According to r2SCAN+rVV10, a C atom (in C9H21O3Ti; bonded to 3 H and C; one of 6 alike) of the adsorbed product of the step O-H* + Ti(OiPr)4 → O-Ti(OiPr)3* + iPrOH on Ge(100)-(2×1), with one OH and one H on each dimer, and every OH on the same side of the row (coverage 0.78 per nm²) (remark: the product may have lower forms) has a bond length C-H of 1.09 Å, a bond length C-C of 1.52 Å and a height above the adsorbate-free surface's top heavy atom of 2.6 Å.